Computed values

## bare W(110) surface, reaction Hf(NMe2)4 → Hf(NMe2)3* + NMe2* (Hf(NMe2)4 = tetrakis(dimethylamido)hafnium) at a full inhibitor layer of (dimethylamino)dimethyl(3,3,3-trifluoropropyl)silane (bound by SiMe2(C2H4CF3)(NMe2) → SiC6H13NF3* + CH3*; 1.3 per nm²), 1.48 nm² cell
rev-vdW-DF2//r2SCAN+rVV10 results
remark: not checked against measurements; an unconfirmed saddle; the inhibitors move aside, over an unknown barrier
transition-state energy (relative to the separated reactants): 0.01 eV
activation barrier (from the adsorbed state): 0.97 eV
shift of the transition-state energy by the inhibitor (inhibited less uninhibited surface, each at its best site): 3.02 eV

## pristine (100) surface of TiN, reaction MoCl5 → MoCl5* (between the inhibitors) at a full inhibitor layer of 1,2-ethanedithiol (bound by ethanedithiol → C2H5S2* + ½ H2; 3.4 per nm²), 1.78 nm² cell
optB88-vdW//r2SCAN+rVV10 results
remark: not checked against measurements; the inhibitors move aside, over an unknown barrier; the reference layer relaxed to a lower form; the top may be a constrained point on the way into the layer
transition-state energy (relative to the separated reactants): -1.29 eV

## amorphous HfO2 with 6.7 OH per nm², reaction O-H* + Y(MeCp)3 → O-Y(MeCp)2* + MeCpH (Y(MeCp)3 = tris(methylcyclopentadienyl)yttrium) at a full inhibitor layer of butanethiol (bound by BuSH + OH* → C4H9S* + H2O; 3.3 per nm²), 1.19 nm² cell
HSE06-D3(BJ)//r2SCAN+rVV10 results
remark: not checked against measurements; a spectator ligand has slipped on or left its metal; a surface atom is drawn up, over an unknown barrier; an unconfirmed saddle; one patch of a glass that a learned potential made
transition-state energy (relative to the separated reactants): 1.31 eV
shift of the transition-state energy by the inhibitor (inhibited less uninhibited surface, each at its best site): 2.35 eV

## bare Pt(111), reaction [C4H9S]* + MoCl5 → Cl* + [C4H9S]MoCl4 at a full inhibitor layer of butanethiol (bound by BuSH → C4H9S* + ½ H2; 5.4 per nm²), less one molecule per cell,, 1.67 nm² cell
optB88-vdW//r2SCAN+rVV10 results
remark: not checked against measurements; a lower path may exist; from a constrained structure, not a true saddle; the products lie above the transition state; the top may be a constrained point on the way into the layer
transition-state energy (relative to the separated reactants): -1.24 eV

## hydroxylated monoclinic ZrO2(-111), with 4.5 bridging OH per nm², carrying the product of O-H* + Ru(dmpd)2 → O-Ru(dmpd)* + Hdmpd, reaction Ru(dmpd)* + H2 → RuH(dmpd)* + H* (with that H on an atom that held the fragment), 1.33 nm² cell
ωB97M-V//r2SCAN+rVV10 results
remark: not checked against measurements; the precursor's own reaction is doubtful
transition-state energy (relative to the separated reactants): 0.34 eV
reaction energy (from the separated reactants to the adsorbed products): -0.59 eV

## bare Ru(0001) surface, reaction HfCp2Me2 → Hf(C5H5)Me2* + C5H5* (HfCp2Me2 = bis(cyclopentadienyl)dimethylhafnium) at a full inhibitor layer of acetic acid (bound by AcOH → C2H3O2* + ½ H2; 7.6 per nm²), less one molecule per cell,, 1.57 nm² cell
optB88-vdW//r2SCAN+rVV10 results
remark: not checked against measurements; a surface atom is drawn up, over an unknown barrier; from a constrained structure, not a true saddle; its electronic state is in doubt
transition-state energy (relative to the separated reactants): 5.41 eV
activation barrier (from the adsorbed state): 6.05 eV

## amorphous Al2O3 with 7.2 OH per nm², reaction [C2H3O2]* + MoO2(acac)2 → acac* + [C2H3O2]MoO2(acac)* (MoO2(acac)2 = bis(acetylacetonato)dioxomolybdenum) at a full inhibitor layer of acetic acid (bound by AcOH + OH* → C2H3O2* + H2O; 5.4 per nm²), less one molecule per cell,, 1.11 nm² cell
r2SCAN+rVV10 results
remark: not checked against measurements; from a constrained structure, not a true saddle; one patch of a glass that a learned potential made; the reference layer relaxed to a lower form; the slab has a lower form
transition-state energy (relative to the separated reactants): 1.23 eV
activation barrier (from the adsorbed state): 2.43 eV

## bare NiSi(010), in the setting Pnma, whose b is the shortest axis, reaction MoO2Cl2 → MoOCl2* + O* at a full inhibitor layer of aniline (bound by aniline → C6H6N* + H*; 2.7 per nm²), 1.13 nm² cell
optB88-vdW//r2SCAN+rVV10 results
remark: not checked against measurements; the slab has a lower form
transition-state energy (relative to the separated reactants): -1.64 eV
activation barrier (from the adsorbed state): 1.07 eV
shift of the transition-state energy by the inhibitor (inhibited less uninhibited surface, each at its best site): -0.11 eV
reaction energy (from the separated reactants to the adsorbed products): -2.01 eV

## amorphous Si3N4 with 4.3 NH2 and 4.3 NH per nm², reaction Mo(CO)6 → Mo(CO)5* + CO at a full inhibitor layer of octylphosphonic acid (bound by OctPO3H2 + NH2* → PC8H18O3* + NH3; 4.3 per nm²), 1.16 nm² cell
rev-vdW-DF2//r2SCAN+rVV10 results
remark: not checked against measurements; from a constrained structure, not a true saddle; its edge-sharing tetrahedra may be unusually reactive; one patch of a glass that a learned potential made; other bonds change too; the slab has a lower form
transition-state energy (relative to the separated reactants): 8.56 eV
activation barrier (from the adsorbed state): 8.95 eV
shift of the transition-state energy by the inhibitor (inhibited less uninhibited surface, each at its best site): 7.89 eV

## amorphous SiO2 with 4.1 OH per 100 Å² of surface, reaction O-H* + MoO2Cl2 → O-MoO2Cl* + HCl at a full inhibitor layer of (dimethylamino)dimethyl(3,3,3-trifluoropropyl)silane (bound by SiMe2(C2H4CF3)(NMe2) + H* → SiC5H10F3* + C2H7N; 2.1 per nm²), less one molecule per cell,, 1.45 nm² cell
HSE06-D3(BJ)//r2SCAN+rVV10 results
remark: not checked against measurements; one patch of a glass that a learned potential made; the slab has a lower form
transition-state energy (relative to the separated reactants): 0.04 eV
activation barrier (from the adsorbed state): 0.91 eV
reaction energy (from the separated reactants to the adsorbed products): -0.12 eV
reaction energy (from the separated reactants to the separated products): -0.15 eV

## OH-terminated wz-CoO(0001), 5.7 bridge-bonded OH per nm², a model for cobalt's native oxide, reaction O-H* + SiMe2(NMe2)2 → O-SiMe2(NMe2)* + HNMe2 (SiMe2(NMe2)2 = bis(dimethylamino)dimethylsilane), 1.40 nm² cell
optB88-vdW//r2SCAN+rVV10 results
remark: r2SCAN+rVV10 missed its lab check on barriers; a lower path may exist; this method nearly closes the oxide's gap
transition-state energy (relative to the separated reactants): -0.17 eV

## bare Co(0001) surface, reaction [C4H7O]* + MoCl5 → Cl* + [C4H7O]MoCl4* at a full inhibitor layer of butanal (bound by butanal → C4H7O* + ½ H2; 6.1 per nm²), less one molecule per cell,, 1.47 nm² cell
r2SCAN+rVV10 results
remark: not checked against measurements; the reference layer relaxed to a lower form; the top may be a constrained point on the way into the layer
transition-state energy (relative to the separated reactants): -0.95 eV

## amorphous-like RuO2 layer on Ru(0001) with 3.8 surface OH per nm² (modelling Ru's native oxide), reaction Ru(chd)(CO)3 → Ru(CO)3* + chd* (Ru(chd)(CO)3 = tricarbonyl(1,3-cyclohexadiene)ruthenium), 1.57 nm² cell
RPBE//r2SCAN+rVV10 results
remark: r2SCAN+rVV10 missed its lab check on barriers; its electronic state is in doubt; one patch of a glass that a learned potential made; the saddle may be that of another motion
transition-state energy (relative to the separated reactants): 3.29 eV

## bare Cu(111) surface, reaction NiCp2 → C10H9Ni* + H* (by C-H scission; NiCp2 = bis(cyclopentadienyl)nickel) at a full inhibitor layer of aniline (bound by aniline → C6H6N* + ½ H2; 5.4 per nm²), 1.48 nm² cell
optB88-vdW//r2SCAN+rVV10 results
remark: not checked against measurements; a surface atom is drawn up, over an unknown barrier; from a constrained structure, not a true saddle; its electronic state is in doubt
transition-state energy (relative to the separated reactants): 2.27 eV
activation barrier (from the adsorbed state): 2.81 eV
shift of the transition-state energy by the inhibitor (inhibited less uninhibited surface, each at its best site): 2.33 eV

## bare Rh(111), reaction Ru(EtCp)2 → Ru(EtCp)* + EtCp* (Ru(EtCp)2 = bis(ethylcyclopentadienyl)ruthenium), 0.99 nm² cell
rev-vdW-DF2//r2SCAN+rVV10 results
remark: r2SCAN+rVV10 missed its lab check on barriers; a higher saddle may lie on the way; crowded by its periodic images; its electronic state is in doubt; r2SCAN+rVV10's magnetism here may be an artefact
transition-state energy (relative to the separated reactants): -2.09 eV

## Si(100)-(2×1), with one NH2 and one H on each dimer, and every NH2 on the same side of the row, reaction Si-H* + MoOCl4 → Si-MoOCl3* + HCl, 1.18 nm² cell
rev-vdW-DF2//r2SCAN+rVV10 results
remark: r2SCAN+rVV10 missed its lab check on barriers
transition-state energy (relative to the separated reactants): -0.29 eV